ordered TiGa0.5Al0.5 [P4/mmm]
functional: r2SCAN
K0: 125 GPa

PtRh3La2 [R-3m]
functional: r2SCAN
K0: 149 GPa